Calculated properties

Fe<sub>3</sub>O<sub>5</sub>Pb<sub>2</sub> (P2/m, no. 10) by DFT-r2SCAN => magnetic moment per atom 0.00 Bohr magnetons per atom
Al<sub>3</sub>GaIn<sub>2</sub>N<sub>6</sub> (Cm, no. 8) by PET-OMat-S (machine-learned potential) => VRH shear modulus G 91.13 GPa, aggregate Young's modulus Y (VRH) 229.5 GPa
ordered Cd<sub>0.5</sub>Hg<sub>0.5</sub>S (P-4m2, no. 115), (001) plane strained biaxially by -2.25% by DFT-r2SCAN => minimum optical phonon frequency ω<sub>min</sub> at the Γ point (imaginary modes negative) 24.62 cm^-1
ThCr2Si2-type LaCo2P2 (I4/mmm), no spin by DFT-r2SCAN => density of states within about 0.4 eV of the Fermi energy 0.738 states/eV per atom